r²SCAN0 predicts that Ni₂MgO₄ (I4₁/a) has a calculated band gap of 2.6 eV.

r²SCAN predicts that a neutral Li vacancy in Li2SiO3 (Cmc21) (48-atom cell) has a calculated widest gap near the Fermi level of 5.866 eV and a calculated gap between filled and empty levels of 0.000 eV.